Compound; Space group; System; Method; Remark; Energy of formation [eV]
hexagonal La3YO6; P-6m2; neutral antisite Y on the La sublattice (site 2 of 3), 30-atom cell, from the pure elements; LDA; doubtful: it includes the strain energy of another functional's geometry; 0.1
Au3Ag2; P4/m; neutral Ag interstitial, 30-atom cell, Au-rich; HSE06; doubtful: it includes the strain energy of another functional's geometry; 3.9
monoclinic In5GaP3As3; Pm; neutral antisite Ga on the In sublattice (site 5 of 5), 24-atom cell, from the pure elements; PET-MAD-S 1.6 (machine-learned potential); -; 0.0
tetragonal Sr2SnGe2; P4/mbm; neutral antisite Sn on the Ge sublattice, 30-atom cell, from the pure elements; r2SCAN; doubtful: the cell's symmetry or starting geometry may have kept it from a lower structure; 0.1
rhombohedral Ti3CrN4; R-3m; neutral vacancy on the Ti sublattice (site 2 of 2), 32-atom cell, from the pure elements; r2SCAN; doubtful; 3.4
trigonal YAlSi; P31m; neutral antisite Si on the Al sublattice, 54-atom cell, from the pure elements; r2SCAN+rVV10; -; 0.6
trigonal Hf3TiS4Se4; P-3m1; neutral native Ti interstitial, 36-atom cell, from the pure elements; r2SCAN+D3(BJ); -; -1.2
orthorhombic In7GaP4As4; Pmm2; neutral native P interstitial, 32-atom cell, from the pure elements; r2SCAN; -; 2.8
tetragonal CaRu2P2; I4/mmm; neutral vacancy on the Ru sublattice, 25-atom cell, from the pure elements; HSE06; doubtful: it includes the strain energy of another functional's geometry; 2.4
triclinic NiSe2V2O10; P-1; neutral antisite Ni on the Se sublattice, 30-atom cell, from the pure elements; LDA; doubtful: it includes the strain energy of another functional's geometry; 0.9
TaW5Mo4; P4/mmm; neutral Mo-on-W antisite (site 3 of 3), 40-atom cell, from the pure elements; MACE-MPA-0 (machine-learned potential); -; 0.0
tetragonal RbO8; P4/mmm; neutral interstitial H, 36-atom cell, O-rich; MACE-MPA-0 (machine-learned potential); doubtful: it includes the strain energy of another functional's geometry; 1.2
tetragonal ZrPt6Ag; P4/mmm; neutral vacancy on the Pt sublattice (next to 2 Ag, 8 Pt and 2 Zr), 32-atom cell, from the pure elements; PBEsol; -; 1.8
orthorhombic MgRuAs; Pnma; neutral antisite Mg on the Ru sublattice, 24-atom cell, from the pure elements; r2SCAN-L; doubtful: it includes the strain energy of another functional's geometry; 0.7
TaNi4Cu; F-43m; neutral Cu vacancy, 24-atom cell, from the pure elements; HSE06; doubtful: it includes the strain energy of another functional's geometry; 1.9
monoclinic MgCdZnO3; C2/m; neutral antisite Cd on the Zn sublattice, 36-atom cell, from the pure elements; r2SCAN; -; 1.0
orthorhombic ordered Sc0.75In0.25N; Cmmm; neutral vacancy on the N sublattice (site 1 of 4), 32-atom cell, from the pure elements; PBEsol; -; 2.3
TaMoS3Se; P-3m1; neutral Mo vacancy, 36-atom cell, from the pure elements; HSE06; doubtful: it includes the strain energy of another functional's geometry; 6.4
CaNi2P2O8; R-3; neutral O vacancy (1-fold site), 52-atom cell, from the pure elements; PBEsol; -; 3.9
monoclinic MnRh2TeO8; P2/m; neutral vacancy on the Rh sublattice, 24-atom cell, from the pure elements; r2SCAN; doubtful; 3.9
Cd4Hg2Se5Te; P3m1; neutral H interstitial, 48-atom cell, from the pure elements; optB88-vdW; doubtful: it includes the strain energy of another functional's geometry; 1.5
hexagonal ordered Hf0.5Ti0.5N; P63/mmc; neutral vacancy on the Hf sublattice, 32-atom cell, from the pure elements; r2SCAN; doubtful; 3.9
YScSb2; P-3m1; neutral Sb interstitial, 36-atom cell, from the pure elements; optB86b-vdW; doubtful: it includes the strain energy of another functional's geometry; 2.1
monoclinic HfTi4MoN6; C2/m; neutral vacancy on the N sublattice (next to 2 Hf and 4 Ti), 36-atom cell, from the pure elements; r2SCAN+D3(BJ); doubtful: it includes the strain energy of another functional's geometry; 3.4
orthorhombic In6NPSb4; Pmm2; neutral vacancy on the In sublattice (next to 2 N), 24-atom cell, from the pure elements; PBEsol; -; 2.0
trigonal ScCu8Sn3; P3m1; neutral vacancy on the Cu sublattice (site 4 of 4), 36-atom cell, from the pure elements; HSE06; doubtful: it includes the strain energy of another functional's geometry; 0.7
monoclinic Ta2Nb9; C2/m; neutral vacancy on the Nb sublattice (site 3 of 5), 33-atom cell, Nb-rich; r2SCAN+rVV10; -; 3.1
rhombohedral Ca3LaNi8; R3m; neutral vacancy on the Ca sublattice (next to 4 Ca and 12 Ni), 36-atom cell, from the pure elements; r2SCAN; -; 0.8
monoclinic La4SbN2; P21/m; neutral vacancy on the La sublattice (16-fold site), 28-atom cell, from the pure elements; PBEsol; -; 2.2
monoclinic Sn2Si4C3Ge3; Pm; neutral vacancy on the Ge sublattice (site 2 of 3), 24-atom cell, from the pure elements; r2SCAN+rVV10; doubtful; 0.2
monoclinic Ca3Pt6B2Si; C2/m; neutral native B interstitial, 36-atom cell, from the pure elements; MACE-MPA-0 (machine-learned potential); -; 1.8
monoclinic ordered In0.5Ga0.5N; Cc; neutral antisite In on the Ga sublattice (site 1 of 2), 32-atom cell, from the pure elements; HSE06; doubtful: it includes the strain energy of another functional's geometry; 1.2